Calculated properties

Si2 V1 (space group Fddd) was studied in WC (remark: doubtful: the cell's symmetry or starting geometry may have kept it from a lower structure), where its density of states within about 0.4 eV of the Fermi level equals 0.509 states/eV per atom.
Ba1 P2 Pt2 Y1 (space group P3̄m1) was studied in HSE06, where its density of states within about 0.4 eV of the Fermi level equals 0.225 states/eV per atom.
Sc replacing Nb in Ir3 Nb1 (space group Pm3̄m) (1 out of 8) was studied in vdW-DF-cx, where its density of states within about 0.4 eV of the Fermi level equals 0.517 states/eV per atom.
Within HSE06, Ga1 Ni1 Zr4 (space group P4/mcc) is found to have a density of states within about 0.4 eV of the Fermi level of 0.892 states/eV per atom and a highest zone-centre vibration of the computed cell of 233.1 cm⁻¹.
Within PBEsol, Cu4 Hf1 Te6 Zr1 (space group Cm) is found to have a density of states within about 0.4 eV of the Fermi level of 0.135 states/eV per atom and an energy of mixing from Cu2HfTe3 and Cu2ZrTe3 in the C2/m structure of 0.061 meV/atom.
Within PBEsol, Cu replacing Fe in Co4 Fe1 Ga3 (space group P4/mmm) (1 out of 4) is found to have a density of states within about 0.4 eV of the Fermi level of 0.610 states/eV per atom, a spin polarisation near the Fermi level of -11.95 % and a largest spin moment on one atom of 2.807 μB.
A neutral Ni vacancy (next to 4 Co and 8 Ni) in Co3 Ni5 Pd2 (space group Cm) (supercell of 30 atoms) was studied in PBEsol, where its density of states within about 0.4 eV of the Fermi level equals 1.269 states/eV per atom, its spin polarisation near the Fermi level equals -66.07 %, its net spin moment of the cell equals 27.13 μB and its largest spin moment on one atom equals 1.896 μB.
Within r2SCAN+SOC, Y3Pd2Zn (space group P-3m1) is found to have a density of states within about 0.4 eV of the Fermi level of 0.613 states/eV per atom.
Within PBEsol, Ce1 F1 Se1 (space group P4/nmm) is found to have a density of states within about 0.4 eV of the Fermi level of 2.324 states/eV per atom, a spin polarisation near the Fermi level of 86.73 % and a largest spin moment on one atom of 0.913 μB.
Mo2V2S3Se5 (space group Pm) was studied in r2SCAN+D3(BJ), where its density of states within about 0.4 eV of the Fermi level equals 0.491 states/eV per atom.
Within vdW-DF3-opt1, ordered LaGa₀.₈Al₀.₂ (space group P4/mmm) is found to have a density of states within about 0.4 eV of the Fermi level of 0.716 states/eV per atom.
Within PBEsol, Ag replacing Rh in Rh2 Y1 Zn3 (space group P6/mmm) (1 out of 12) is found to have a density of states within about 0.4 eV of the Fermi level of 0.588 states/eV per atom.
Within r2SCAN, ordered Hf₀.₅Zr₁.₅N (space group Cmmm) is found to have a density of states within about 0.4 eV of the Fermi level of 0.439 states/eV per atom.
C replacing N (site 2 of 3) in N5 Ti2 W3 (space group P6̄m2) (1 out of 20) was studied in HSE06, where its density of states within about 0.4 eV of the Fermi level equals 0.157 states/eV per atom.
As1 C6 Sb1 Ti8 (space group P2/m) was studied in SCAN+rVV10, where its density of states within about 0.4 eV of the Fermi level equals 0.523 states/eV per atom.
Within BEEF-vdW, Co replacing Fe (site 4 of 4) in Fe4 Ni3 Pd2 Pt1 (space group P4mm) (12.5% Co-doped) is found to have a density of states within about 0.4 eV of the Fermi level of 0.911 states/eV per atom, a spin polarisation near the Fermi level of -51.80 %, a net spin moment of the cell of 26.51 μB and a largest spin moment on one atom of 2.810 μB.